DFT results

With r²SCAN+rVV10, we obtain for RuW2Te4 (P1, no. 1) an average Ru Bader charge of -0.12 e, an average W Bader charge of 0.71 e and an average Te Bader charge of -0.33 e.
With r²SCAN, we obtain for CaPa2MoO8 (Cmmm, no. 65) an average Ca Bader charge of 1.62 e, an average Pa Bader charge of 2.96 e, an average Mo Bader charge of 2.37 e and an average O Bader charge of -1.24 e.
With r²SCAN+rVV10, we obtain for Tl2GeSe2S (C2/m, no. 12) an average Tl Bader charge of 0.58 e, an average Ge Bader charge of 1.18 e, an average Se Bader charge of -0.75 e and an average S Bader charge of -0.85 e.
With r²SCAN+rVV10, we obtain for Ag12SnTe7 (R-3, no. 148) an average Ag Bader charge of 0.14 e, an average Sn Bader charge of 0.73 e and an average Te Bader charge of -0.35 e.
With r²SCAN, we obtain for EuTa6O16 (Amm2, no. 38) an average Eu Bader charge of 1.75 e, an average Ta Bader charge of 3.06 e and an average O Bader charge of -1.26 e.
With r²SCAN, we obtain for Hf10NbAlSb4 (I422, no. 97) an average Hf Bader charge of 0.92 e, an average Nb Bader charge of -1.37 e, an average Al Bader charge of -1.10 e and an average Sb Bader charge of -1.67 e.
With r²SCAN+rVV10, we obtain for Sr2BiSb2 (Immm, no. 71) an average Sr Bader charge of 1.39 e, an average Bi Bader charge of -0.50 e and an average Sb Bader charge of -1.14 e.
Calculations on Ba2AgTeO6 (Fm-3m, no. 225) with r²SCAN yield an average Ag Bader charge of 1.07 e, an average Ba Bader charge of 1.62 e, an average Te Bader charge of 3.31 e and an average O Bader charge of -1.27 e.
With r²SCAN, we obtain for FeAgSn4 (I4/mcm) an average Fe Bader charge of 0.00 e, an average Ag Bader charge of -0.23 e and an average Sn Bader charge of 0.06 e.
Calculations on ScTiN (Pnma) with r²SCAN yield an average Sc Bader charge of 1.45 e, an average Ti Bader charge of 0.56 e and an average N Bader charge of -2.01 e.
Calculations on CoSnSb (Pmn21, no. 31) with r²SCAN yield an average Co Bader charge of -0.28 e, an average Sn Bader charge of 0.26 e and an average Sb Bader charge of 0.02 e.
With r²SCAN+rVV10, we obtain for ammonium pentaborate tetrahydrate (NH4B5O6(OH)4·2H2O) (Aea2, no. 41) an average N Bader charge of -1.17 e, an average H Bader charge of 0.60 e, an average B Bader charge of 2.43 e and an average O Bader charge of -1.51 e.
With r²SCAN, we obtain for ScNiIn2 (I4/mmm, no. 139) an average Sc Bader charge of 1.47 e, an average Ni Bader charge of -0.82 e and an average In Bader charge of -0.32 e.
Calculations on Sc8Mo (I4/mmm, no. 139) with r²SCAN yield an average Sc Bader charge of 0.53 e and an average Mo Bader charge of -3.76 e.
Calculations on TiTaNi3 (C2/m, no. 12) with r²SCAN yield an average Ti Bader charge of 1.43 e, an average Ta Bader charge of 1.11 e and an average Ni Bader charge of -0.85 e.
Calculations on Mg2Pd2InGa (Pmc21, no. 26) with r²SCAN yield an average Mg Bader charge of 1.53 e, an average Pd Bader charge of -1.65 e, an average In Bader charge of 0.32 e and an average Ga Bader charge of -0.09 e.
With r²SCAN, we obtain for Na(O2)2 (P4/mbm, no. 127) an average Na Bader charge of 0.90 e and an average O Bader charge of -0.22 e.
With r²SCAN+rVV10, we obtain for Ag5PuBr12 (C2/m, no. 12) an average Ag Bader charge of 0.61 e, an average Pu Bader charge of 2.04 e and an average Br Bader charge of -0.43 e.
Calculations on Pd7AgAu4 (P-1, no. 2) with r²SCAN yield an average Pd Bader charge of 0.03 e, an average Ag Bader charge of 0.19 e and an average Au Bader charge of -0.10 e.
With r²SCAN, we obtain for YbBeF4 (P21/c, no. 14) an average Yb Bader charge of 1.73 e, an average Be Bader charge of 1.78 e and an average F Bader charge of -0.88 e.
With r²SCAN, we obtain for Ca3Ga2Sn2 (C2/m, no. 12) an average Ca Bader charge of 1.37 e, an average Ga Bader charge of -0.77 e and an average Sn Bader charge of -1.29 e.
Calculations on Hf2Co3Ga4 (Fmmm, no. 69) with r²SCAN yield an average Hf Bader charge of 1.48 e, an average Co Bader charge of -0.61 e and an average Ga Bader charge of -0.28 e.
Calculations on Ba6As2N (P21/c) with r²SCAN+rVV10 yield an average Ba Bader charge of 0.96 e, an average As Bader charge of -1.92 e and an average N Bader charge of -1.82 e.
With r²SCAN+U, we obtain for Sr2GaWO6 (P21/c) an average Sr Bader charge of 1.63 e, an average Ga Bader charge of 2.05 e, an average W Bader charge of 2.83 e and an average O Bader charge of -1.36 e.
Calculations on ZrPd2Zn3 (P6/mmm, no. 191) with r²SCAN yield an average Zr Bader charge of 1.63 e, an average Pd Bader charge of -0.90 e and an average Zn Bader charge of 0.06 e.
With r²SCAN+rVV10, we obtain for C16H18BrNO2 (P21) an average C Bader charge of 0.10 e, an average H Bader charge of 0.13 e, an average O Bader charge of -1.29 e, an average N Bader charge of -1.19 e and an average Br Bader charge of -0.10 e.
Calculations on Y4ZnSeS2 (P2/m, no. 10) with r²SCAN yield an average Y Bader charge of 1.70 e, an average Zn Bader charge of -1.91 e, an average Se Bader charge of -1.59 e and an average S Bader charge of -1.64 e.
With r²SCAN, we obtain for Hf2VNi2Pd2As4 (Pm, no. 6) an average Hf Bader charge of 1.74 e, an average V Bader charge of 1.14 e, an average Ni Bader charge of -0.21 e, an average Pd Bader charge of -0.49 e and an average As Bader charge of -0.81 e.
Calculations on Ca2Rh5AlB2 (P4/mbm, no. 127) with r²SCAN yield an average Ca Bader charge of 1.30 e, an average Rh Bader charge of -0.80 e, an average Al Bader charge of 1.59 e and an average B Bader charge of -0.09 e.
Calculations on Ba2CeCo2O6 (C2/m) with r²SCAN+U yield an average Ba Bader charge of 1.57 e, an average Ce Bader charge of 2.36 e, an average Co Bader charge of 1.16 e and an average O Bader charge of -1.30 e.
Calculations on SrMgZn10 (Pmmm) with r²SCAN yield an average Sr Bader charge of 1.30 e, an average Mg Bader charge of 1.55 e and an average Zn Bader charge of -0.29 e.
With r²SCAN+rVV10, we obtain for Na4UTe5 (I4/m, no. 87) an average Na Bader charge of 0.84 e, an average U Bader charge of 1.78 e and an average Te Bader charge of -1.03 e.